Task: estimate the rev-vdW-DF2 result for Se2I in C2/m.
Answer: B_0 21 GPa

Task: estimate the SevenNet-l3i5 (machine-learned potential) result for AgPt2Cr in P4/mmm.
Answer: B_0 172 GPa

Task: estimate the MEAM (force field) result for Co6FeMn in Cmmm.
Answer: B_0 192 GPa

Task: estimate the PBEsol result for PtNi4Ti5 in P4/mmm.
Answer: B_0 173 GPa

Q: What does WC give for Ca3BaO4 in Pm-3m (at the lattice parameters of SrCa3O4)?
A: The B_0 is 147 GPa.

Task: estimate the GFN1-xTB (tight binding) result for Al4BAs5 in I-4m2.
Answer: B_0 79 GPa

Task: estimate the r²SCAN result for Mo5VTa2 in I4/mmm.
Answer: B_0 248 GPa

Task: estimate the r²SCAN result for Cu4Ti3Nb2 in P-3m1 (at the lattice parameters of Nb2Ti3Mo4).
Answer: B_0 101 GPa

Q: What does r²SCAN give for V4WTa5 in P4/mmm?
A: The B_0 is 206 GPa.

Task: estimate the MACE-MPA-0 (machine-learned potential) result for Ti5CuNi2 in P42/mmc.
Answer: B_0 127 GPa

Task: estimate the PET-OMat-S (machine-learned potential) result for Ti3ScP2 in I4mm.
Answer: B_0 128 GPa

Q: What does PET-MAD-S 1.6 (machine-learned potential) give for LiBaSeF in P4/nmm?
A: The B_0 is 42 GPa.